- a free-standing (011) film of 8 cation layers cut from polar orthorhombic (Pca21) HfO2, polar axis c, with 3 H2O taken up on each face and 1 × (H⁺ taken off on the positive face and H⁺ added on the negative face) per 37 Å² cell: r²SCAN+rVV10 (remark: not checked against measurements) polar displacement in the film's middle as a share of the bulk's (along the bulk's direction) 105 %, polar displacement of the cations relative to the anions in the film's middle (in-plane magnitude) 0.205 Å, polar displacement of the cations relative to the anions in the film's middle (toward the positive face) 0.223 Å
- polar o-phase (Pca21) ZrO2 (100) film with 6 layers of metal ions and vacuum on both sides, polar axis along c, 1 H2O adsorbed on each surface per 26 Å² cell: r²SCAN+rVV10 (remark: not checked against measurements) polar displacement in the film's middle as a share of the bulk's (along the bulk's direction) 94 %, polar displacement of the cations relative to the anions in the film's middle (in-plane magnitude) 0.270 Å, polar displacement of the cations relative to the anions in the film's middle (out-of-plane magnitude) 0.000 Å